First-principles data

Within r²SCAN, Ca3AuSn3Ge2 (space group P-62m) is found to have a plasma frequency of 4.52 eV, a root mean square (RMS) electron velocity on the Fermi surface of 7.21 ×10⁵ m/s, a resistivity–mean free path product (ρλ) of 18.4 ×10⁻¹⁶ Ω m², a lowest free-carrier plasma energy of 4.07 eV, a largest principal value of ωp of 4.73 eV and a product of resistivity and electron mean free path along the most favourable axis of 17.2 ×10⁻¹⁶ Ω m².
Within r²SCAN, V5Ga4 (space group I4/mmm) is found to have a plasma frequency of 1.90 eV, a root mean square (RMS) electron velocity on the Fermi surface of 2.59 ×10⁵ m/s, a resistivity–mean free path product (ρλ) of 37.2 ×10⁻¹⁶ Ω m², a lowest free-carrier plasma energy of 1.71 eV, a largest principal value of ωp of 1.98 eV and a product of resistivity and electron mean free path along the most favourable axis of 34.6 ×10⁻¹⁶ Ω m².
BaMg11Al (space group C2/m) was studied in r²SCAN, where its plasma frequency equals 4.01 eV, its root mean square (RMS) electron velocity on the Fermi surface equals 6.11 ×10⁵ m/s, its resistivity–mean free path product (ρλ) equals 20.1 ×10⁻¹⁶ Ω m², its lowest free-carrier plasma energy equals 3.37 eV, its largest principal value of ωp equals 4.84 eV and its product of resistivity and electron mean free path along the most favourable axis equals 14.5 ×10⁻¹⁶ Ω m².
Rh3Ge2 (space group P-3m1) was studied in r²SCAN, where its plasma frequency equals 5.22 eV, its root mean square (RMS) electron velocity on the Fermi surface equals 7.61 ×10⁵ m/s, its resistivity–mean free path product (ρλ) equals 14.5 ×10⁻¹⁶ Ω m², its lowest free-carrier plasma energy equals 5.04 eV, its largest principal value of ωp equals 5.31 eV and its product of resistivity and electron mean free path along the most favourable axis equals 14.3 ×10⁻¹⁶ Ω m².
Sc8GeP3Te4 (space group R-3m) was studied in r²SCAN, where its plasma frequency equals 3.35 eV, its root mean square (RMS) electron velocity on the Fermi surface equals 4.92 ×10⁵ m/s, its resistivity–mean free path product (ρλ) equals 22.2 ×10⁻¹⁶ Ω m², its lowest free-carrier plasma energy equals 2.16 eV, its largest principal value of ωp equals 3.81 eV and its product of resistivity and electron mean free path along the most favourable axis equals 17.4 ×10⁻¹⁶ Ω m².
Within r²SCAN, CoNi14Ru (space group Amm2) is found to have a plasma frequency of 4.45 eV, a root mean square (RMS) electron velocity on the Fermi surface of 2.81 ×10⁵ m/s, a resistivity–mean free path product (ρλ) of 8.88 ×10⁻¹⁶ Ω m², a lowest free-carrier plasma energy of 3.99 eV, a largest principal value of ωp of 4.70 eV and a product of resistivity and electron mean free path along the most favourable axis of 7.63 ×10⁻¹⁶ Ω m².
BaNi2Si2 (space group P4/nmm) was studied in r²SCAN, where its plasma frequency equals 4.60 eV, its root mean square (RMS) electron velocity on the Fermi surface equals 5.76 ×10⁵ m/s, its resistivity–mean free path product (ρλ) equals 13.9 ×10⁻¹⁶ Ω m², its lowest free-carrier plasma energy equals 2.11 eV, its largest principal value of ωp equals 5.43 eV and its product of resistivity and electron mean free path along the most favourable axis equals 10.0 ×10⁻¹⁶ Ω m².
Ti2AgZn (space group P4/mmm) was studied in r²SCAN, where its plasma frequency equals 4.52 eV, its root mean square (RMS) electron velocity on the Fermi surface equals 4.67 ×10⁵ m/s, its resistivity–mean free path product (ρλ) equals 11.7 ×10⁻¹⁶ Ω m², its lowest free-carrier plasma energy equals 3.33 eV, its largest principal value of ωp equals 5.01 eV and its product of resistivity and electron mean free path along the most favourable axis equals 9.64 ×10⁻¹⁶ Ω m².
Within r²SCAN, B2 ZrCu is found to have a plasma frequency of 4.52 eV, a root mean square (RMS) electron velocity on the Fermi surface of 5.12 ×10⁵ m/s, a resistivity–mean free path product (ρλ) of 13.0 ×10⁻¹⁶ Ω m² and a current spin polarization of -46 %.
Within r²SCAN, Y2ZnGa3 (space group Pmm2) is found to have a plasma frequency of 4.70 eV, a root mean square (RMS) electron velocity on the Fermi surface of 5.86 ×10⁵ m/s, a resistivity–mean free path product (ρλ) of 13.7 ×10⁻¹⁶ Ω m², a lowest free-carrier plasma energy of 4.04 eV, a largest principal value of ωp of 5.60 eV and a product of resistivity and electron mean free path along the most favourable axis of 9.39 ×10⁻¹⁶ Ω m².
Rh2CuSb (space group Fm-3m) was studied in r²SCAN, where its plasma frequency equals 5.11 eV, its root mean square (RMS) electron velocity on the Fermi surface equals 4.77 ×10⁵ m/s, its resistivity–mean free path product (ρλ) equals 11.3 ×10⁻¹⁶ Ω m² and its current spin polarization equals 12 %.
YAg2Ga2 (space group P4/nmm) was studied in r²SCAN, where its plasma frequency equals 5.55 eV, its root mean square (RMS) electron velocity on the Fermi surface equals 7.13 ×10⁵ m/s, its resistivity–mean free path product (ρλ) equals 12.0 ×10⁻¹⁶ Ω m², its lowest free-carrier plasma energy equals 4.92 eV, its largest principal value of ωp equals 5.83 eV and its product of resistivity and electron mean free path along the most favourable axis equals 10.6 ×10⁻¹⁶ Ω m².
CaY3Au2 (space group Pmc21) was studied in r²SCAN, where its plasma frequency equals 2.13 eV, its root mean square (RMS) electron velocity on the Fermi surface equals 2.32 ×10⁵ m/s, its resistivity–mean free path product (ρλ) equals 27.1 ×10⁻¹⁶ Ω m², its lowest free-carrier plasma energy equals 1.29 eV, its largest principal value of ωp equals 3.04 eV and its product of resistivity and electron mean free path along the most favourable axis equals 13.9 ×10⁻¹⁶ Ω m².
MnRu3 (space group Pmmn) was studied in r²SCAN, where its plasma frequency equals 3.43 eV, its root mean square (RMS) electron velocity on the Fermi surface equals 2.80 ×10⁵ m/s, its resistivity–mean free path product (ρλ) equals 12.8 ×10⁻¹⁶ Ω m², its lowest free-carrier plasma energy equals 2.37 eV, its largest principal value of ωp equals 4.32 eV and its product of resistivity and electron mean free path along the most favourable axis equals 7.95 ×10⁻¹⁶ Ω m².
Within r²SCAN, Sc5Mg2NiPd2 (space group P4/mbm) is found to have a plasma frequency of 2.65 eV, a root mean square (RMS) electron velocity on the Fermi surface of 2.66 ×10⁵ m/s, a resistivity–mean free path product (ρλ) of 20.7 ×10⁻¹⁶ Ω m², a lowest free-carrier plasma energy of 2.37 eV, a largest principal value of ωp of 3.12 eV and a product of resistivity and electron mean free path along the most favourable axis of 17.6 ×10⁻¹⁶ Ω m².
Within r²SCAN, CrNi2 (space group Cmcm) is found to have a plasma frequency of 3.05 eV, a root mean square (RMS) electron velocity on the Fermi surface of 1.83 ×10⁵ m/s, a resistivity–mean free path product (ρλ) of 10.8 ×10⁻¹⁶ Ω m², a lowest free-carrier plasma energy of 2.85 eV, a largest principal value of ωp of 3.35 eV and a product of resistivity and electron mean free path along the most favourable axis of 8.58 ×10⁻¹⁶ Ω m².
ordered Sr0.5Ca0.5Ni2Sn (space group P-6m2) was studied in r²SCAN, where its plasma frequency equals 4.97 eV, its root mean square (RMS) electron velocity on the Fermi surface equals 5.78 ×10⁵ m/s, its resistivity–mean free path product (ρλ) equals 12.0 ×10⁻¹⁶ Ω m², its lowest free-carrier plasma energy equals 2.16 eV, its largest principal value of ωp equals 5.89 eV and its product of resistivity and electron mean free path along the most favourable axis equals 8.71 ×10⁻¹⁶ Ω m².
Hf2NbIr (space group P4/mmm) was studied in r²SCAN, where its plasma frequency equals 4.77 eV, its root mean square (RMS) electron velocity on the Fermi surface equals 4.18 ×10⁵ m/s, its resistivity–mean free path product (ρλ) equals 10.1 ×10⁻¹⁶ Ω m², its lowest free-carrier plasma energy equals 3.30 eV, its largest principal value of ωp equals 5.36 eV and its product of resistivity and electron mean free path along the most favourable axis equals 8.10 ×10⁻¹⁶ Ω m².
NiPd3Te2 (space group Ibam) was studied in r²SCAN, where its plasma frequency equals 4.40 eV, its root mean square (RMS) electron velocity on the Fermi surface equals 4.61 ×10⁵ m/s, its resistivity–mean free path product (ρλ) equals 12.2 ×10⁻¹⁶ Ω m², its lowest free-carrier plasma energy equals 3.34 eV, its largest principal value of ωp equals 5.14 eV and its product of resistivity and electron mean free path along the most favourable axis equals 9.21 ×10⁻¹⁶ Ω m².
Ca11Cu4In9 (space group Cmmm) was studied in r²SCAN, where its plasma frequency equals 3.55 eV, its root mean square (RMS) electron velocity on the Fermi surface equals 5.33 ×10⁵ m/s, its resistivity–mean free path product (ρλ) equals 24.2 ×10⁻¹⁶ Ω m², its lowest free-carrier plasma energy equals 1.92 eV, its largest principal value of ωp equals 5.39 eV and its product of resistivity and electron mean free path along the most favourable axis equals 12.0 ×10⁻¹⁶ Ω m².
ScZrAl (space group P4/nmm) was studied in r²SCAN, where its plasma frequency equals 3.15 eV, its root mean square (RMS) electron velocity on the Fermi surface equals 3.54 ×10⁵ m/s, its resistivity–mean free path product (ρλ) equals 18.9 ×10⁻¹⁶ Ω m², its lowest free-carrier plasma energy equals 1.76 eV, its largest principal value of ωp equals 3.65 eV and its product of resistivity and electron mean free path along the most favourable axis equals 14.1 ×10⁻¹⁶ Ω m².
Within r²SCAN, Zr3MnGa3Ge2 (space group P-62m) is found to have a plasma frequency of 1.76 eV, a root mean square (RMS) electron velocity on the Fermi surface of 2.45 ×10⁵ m/s, a resistivity–mean free path product (ρλ) of 42.9 ×10⁻¹⁶ Ω m², a lowest free-carrier plasma energy of 1.64 eV, a largest principal value of ωp of 1.97 eV and a product of resistivity and electron mean free path along the most favourable axis of 32.4 ×10⁻¹⁶ Ω m².
Eu3Pd2P4 (space group C2/m) was studied in r²SCAN, where its plasma frequency equals 2.67 eV, its root mean square (RMS) electron velocity on the Fermi surface equals 2.88 ×10⁵ m/s, its resistivity–mean free path product (ρλ) equals 29.9 ×10⁻¹⁶ Ω m², its lowest free-carrier plasma energy equals 1.27 eV, its largest principal value of ωp equals 3.97 eV and its product of resistivity and electron mean free path along the most favourable axis equals 18.3 ×10⁻¹⁶ Ω m².
TmS (space group Fm-3m) was studied in r²SCAN, where its plasma frequency equals 7.33 eV, its root mean square (RMS) electron velocity on the Fermi surface equals 9.85 ×10⁵ m/s and its resistivity–mean free path product (ρλ) equals 9.54 ×10⁻¹⁶ Ω m².